HfCp(NMe2)3 adsorbed on Si(110), with one H on each top Si atom, coverage 0.80 × 10¹⁴ cm⁻², molecular state by r2SCAN+rVV10 => shortest nonbonded distance from adsorbate H to surface Si 2.92 Å, largest change in Hf-C bond length on adsorption -0.034 Å, largest change in Hf-N bond length on adsorption 0.016 Å, largest change in C-H bond length on adsorption 0.014 Å